Simulation summary

α-alumina in No. 167, Mo$_{\mathrm{Al}}$, net magnetization 0 μB (q = +3), 1 μB (q = +2); r2SCAN (remark: this method missed its lab check); transition level ε(+3/+2) measured from the VBM: 0.90 eV; transition level ε(+3/+2) measured down from the CBM: 6.25 eV
zircon (ZrSiO$_4$), Pt$_{\mathrm{Si}}$; HSE06 (remark: spin-orbit coupling matters here, and is left out; less sure for a partly filled d or f shell; a charge may not be stable; the host's gap may be too narrow); transition level ε(−2/−3) measured from the VBM: 4.96 eV; transition level ε(−2/−3) measured down from the CBM: 1.50 eV; transition level ε(−3/−4) measured from the VBM: 4.99 eV; transition level ε(−3/−4) measured down from the CBM: 1.47 eV
P_Cl in free-standing monolayer β-ZrNCl; dielectric-dependent range-separated hybrid r2SCAN (remark: such values missed their lab check); transition level ε(0/−1) measured from the VBM: 2.85 eV; transition level ε(0/−1) measured down from the CBM: 1.03 eV; vacuum-aligned ε(0/-1): -5.12 eV; transition level ε(−1/−2) measured from the VBM: 3.44 eV; transition level ε(−1/−2) measured down from the CBM: 0.45 eV; vacuum-aligned ε(-1/-2): -4.53 eV
InAl$_7$N$_8$ in No. 8, Li$_{\mathrm{In}}$, ordered phase of the alloy; HSE06 (remark: a charge may not be stable; the host's gap may be too narrow); transition level ε(+4/+1) measured from the VBM: 0.07 eV; transition level ε(+4/+1) measured down from the CBM: 4.47 eV
monoclinic gallium oxide, Rh$_{\mathrm{Ga}}$, Ga sublattice position coordinated by 6 O atoms, mean separation 2.00 Å, total spin magnetization 1 μB (charge state +1), 0 μB (charge state 0); r2SCAN (remark: this method missed its lab check); transition level ε(+1/0) measured from the VBM: 0.98 eV; transition level ε(+1/0) measured down from the CBM: 2.04 eV
stibnite antimony trisulfide in No. 62, F$_{\mathrm{i}}$; HSE06 (remark: a lower state may be missing; the guest may have taken a host atom's site; this method missed its lab check); transition level ε(+3/+1) measured from the VBM: 0.51 eV; transition level ε(+3/+1) measured down from the CBM: 1.32 eV
monoclinic ZrO2 in P21/c, Se on O's site, on the O site with 3 Zr neighbours at a mean 2.09 Å, net spin 0 μB at charge +2 and 1 μB at charge +1, in a metastable form at charge +2; HSE06 (remark: it has rearranged away from the named sites; one charge is never the lowest (negative U)); transition level ε(+2/+1) measured from the VBM: 2.74 eV; transition level ε(+2/+1) measured down from the CBM: 2.55 eV
GaAl3P4 in P-43m, Pt on Ga's site, an ordered alloy; DD-RSH-CAM (remark: spin-orbit coupling matters here, and is left out; less sure for a partly filled d or f shell; a charge may not be stable); transition level ε(+2/+1) measured from the VBM: 0.08 eV; transition level ε(+2/+1) measured down from the CBM: 2.39 eV
rutile magnesium fluoride in No. 136, W$_{\mathrm{i}}$; r2SCAN with HSE06 band edges (remark: a lower state may be missing; spin-orbit coupling matters here, and is left out; less sure for a partly filled d or f shell; a charge may not be stable; the host's gap may be too narrow); transition level ε(−1/−2) measured from the VBM: 9.22 eV; transition level ε(−1/−2) measured down from the CBM: 0.24 eV
an extra Ir atom in amorphous SiOCN with 11% H, mean over cells' lowest sites; r2SCAN (remark: not checked against measurements; the glass is a bond-switching model; charge or spin leaves the guest in some cells; inside a band); transition level ε(+3/+2) measured from the VBM: -0.66 eV
an extra Ni atom in amorphous TiO2, mean over cells' lowest sites; r2SCAN+rVV10 on r2SCAN geometries (remark: not checked against measurements; a learned potential made the glass); transition level ε(+3/+2) measured from the VBM: 0.78 eV
Al8SbAs7 in F-43m, Ag on Al's site, an ordered alloy, on the 16e site with 4 As neighbours at a mean 2.48 Å; HSE06 (remark: may be too deep; less sure for a partly filled d or f shell); transition level ε(0/−1) measured from the VBM: 0.37 eV; transition level ε(0/−1) measured down from the CBM: 1.29 eV; transition level ε(−1/−2) measured from the VBM: 0.92 eV; transition level ε(−1/−2) measured down from the CBM: 0.74 eV
Zn$_4$SeS$_3$ in No. 215, Cu$_{\mathrm{Zn}}$, ordered phase of the alloy; r2SCAN with HSE06 band edges (remark: less sure for a partly filled d or f shell; the host's gap may be too narrow; this method missed its lab check); transition level ε(0/−1) measured from the VBM: 1.04 eV; transition level ε(0/−1) measured down from the CBM: 2.00 eV
YAG (Y3Al5O12) in Ia-3d, interstitial Ar; G₀W₀@r2SCAN + r2SCAN relaxation energies (remark: the carriers may be the host's own; a lower state may be missing; the guest may have taken a host atom's site; the host's gap may be too narrow; the carriers probably lie mostly on the host's atoms; a doubtful quasiparticle; not converged with the cell's size; not checked against measurements); transition level ε(+2/0) measured from the VBM: 3.16 eV
β-silicon nitride, P$_{\mathrm{Si}}$–Ti$_{\mathrm{Si}}$ center, energetically preferred configuration in each charge state; r2SCAN (remark: not checked against measurements); transition level ε(+1/0) measured from the VBM: 2.44 eV; pressure dependence of the (+1/0) level above E$_V$, d(E$_T$ − E$_V$)/dP: 13 meV/GPa; pressure coefficient of the energy separation from the (+1/0) level up to the CBM: 1 meV/GPa
Al$_7$BN$_8$ in No. 8, Ir$_{\mathrm{B}}$, ordered phase of the alloy; HSE06 (remark: spin-orbit coupling matters here, and is left out; less sure for a partly filled d or f shell; a charge may not be stable; the carriers may be the host's own; the host's gap may be too narrow); transition level ε(−3/−4) measured from the VBM: 4.94 eV; transition level ε(−3/−4) measured down from the CBM: 0.11 eV
gallium nitride, As$_{\mathrm{N}}$–Mn$_{\mathrm{Ga}}$ center, energetically preferred configuration in each charge state; r2SCAN (remark: not checked against measurements); transition level ε(0/−1) measured from the VBM: 2.23 eV; pressure dependence of the (0/-1) level above E$_V$, d(E$_T$ − E$_V$)/dP: 20 meV/GPa; pressure coefficient of the energy separation from the (0/-1) level up to the CBM: 16 meV/GPa
4H-silicon carbide in No. 186, B$_{\mathrm{Si}}$–v$_{\mathrm{Si}}$ center, energetically preferred configuration in each charge state; HSE06 (remark: the spin is unsure; the pair may not be bound; its two charges lie on unlike sites or axes; not checked against measurements); transition level ε(−2/−3) measured from the VBM: 2.69 eV; pressure dependence of the (-2/-3) level above E$_V$, d(E$_T$ − E$_V$)/dP: 10 meV/GPa; pressure coefficient of the energy separation from the (-2/-3) level up to the CBM: -8 meV/GPa
rhombohedral lanthanum aluminate, Sr$_{\mathrm{La}}$–H$_{\mathrm{i}}$ center, energetically preferred configuration in each charge state; HSE06 (remark: the pair may not be bound; not checked against measurements); transition level ε(0/−2) measured from the VBM: 4.49 eV
monoclinic As2Se3 in P21/c, Ca on As's site, on the 4e site with 3 Se neighbours at a mean 2.42 Å; HSE06 (remark: not checked against measurements); transition level ε(+1/−1) measured from the VBM: 0.91 eV; transition level ε(+1/−1) measured down from the CBM: 1.13 eV
silicon, Se$_{\mathrm{Si}}$–Sn$_{\mathrm{Si}}$ center, net magnetization 0 μB (q = +2), 1 μB (q = +1); HSE06; transition level ε(+2/+1) measured from the VBM: 0.60 eV; transition level ε(+2/+1) measured down from the CBM: 0.54 eV
tetragonal BaTiO3 in P4mm, Pt on Ti's site; r2SCAN with HSE06 band edges (remark: the perfect host is probably unstable at 0 K; spin-orbit coupling matters here, and is left out; less sure for a partly filled d or f shell; a charge may not be stable; the host's gap is unsure); transition level ε(−1/−2) measured from the VBM: 2.75 eV; transition level ε(−1/−2) measured down from the CBM: 0.56 eV
cubic scandium oxide, N$_{\mathrm{O}}$–Zr$_{\mathrm{Sc}}$ center, energetically preferred configuration in each charge state; HSE06 (remark: not checked against measurements); transition level ε(+1/0) measured from the VBM: 1.65 eV; pressure dependence of the (+1/0) level above E$_V$, d(E$_T$ − E$_V$)/dP: -4 meV/GPa; pressure coefficient of the energy separation from the (+1/0) level up to the CBM: 12 meV/GPa
MgZnSe2 in P-4m2, Pd on Zn's site, an ordered alloy; G₀W₀@r2SCAN + r2SCAN+rVV10 relaxation energies (remark: less sure for a partly filled d or f shell; a charge may not be stable; the host's gap may be too narrow; not converged with the cell's size; not checked against measurements); transition level ε(−1/−2) measured from the VBM: 3.23 eV